Simulation summary

(101)-oriented alpha-cristobalite SiO$_{2}$ with 4.9 Q3 Si-OH surface sites per nm², band of the Hf-Cl stretch of Cl bonded to Hf (the higher in wavenumber of 2 such; one mode per cell) at the reacting site after the step Ta-O-H* + HfCl4 → Ta-O-HfCl3* + HCl (earlier: TaCl5 binds at O-H and loses Cl as HCl, then H2O replaces the grafted group's Cl with OH, releasing HCl (four times)), supercell cross-section 1.6 nm²; r2SCAN+rVV10 (remark: not checked against measurements; the product may have lower forms; less sure, as it couples to atoms that were held); surface-normal component of the infrared intensity per cell: 36 km/mol